First-principles data

* gaseous HfF2(NMe2)2, name: bis(dimethylamido)difluorohafnium: binary-encounter-Bethe (BEB) theory on G0W0 levels//ωB97X-D3(BJ) (remark: not checked against measurements) total electron ionization cross section at 70 eV 23.0 Å², total electron ionization cross section at 100 eV 22.8 Å², total electron ionization cross section at 200 eV 18.8 Å², total electron ionization cross section at 500 eV 11.3 Å², total electron ionization cross section at 1000 eV 6.95 Å²
* amorphous oxide of In and Ga in the atomic ratio 1:5, O atom (bonded to 3 Ga; 3.15 Å from the defect) at interstitial H (charge +1; as a hydroxyl; nearest metals Ga at 2.4 Å, In at 2.6 Å, Ga at 2.7 Å, Ga at 2.9 Å and Ga at 3.0 Å): LAK on r2SCAN geometries (remark: such values missed their lab check; a learned potential made the glass) C_Q (e²qQ/h) of ¹⁷O 6.39 MHz
* cobalt interstitial in amorphous Zn2SiO4, charge state q = -1, electron chemical potential at midgap, average over the cells' most stable sites: HSE06 on r2SCAN geometries (remark: not checked against measurements; a learned potential made the glass) solution energy relative to a free Co atom -0.25 eV
* amorphous oxide of In and Zn in the atomic ratio 1:5, Zn atom (bonded to 4 O; 3.50 Å from the defect) at an O vacancy holding one H (charge -1; as H on metal; the missing O was bonded to 4 Zn; nearest metals Zn at 1.7 Å, Zn at 1.8 Å, Zn at 1.9 Å, Zn at 2.1 Å and Zn at 3.2 Å): DFT-r2SCAN (remark: such values missed their lab check; a learned potential made the glass; it may ionize in a larger cell; metals trap two of the electrons, and in HSE06 such forms are almost never as stable as charge +1; the sign means little, as η is near 1) ⁶⁷Zn quadrupolar coupling constant C_Q 12.6 MHz, asymmetry ηQ of the quadrupole coupling tensor 0.94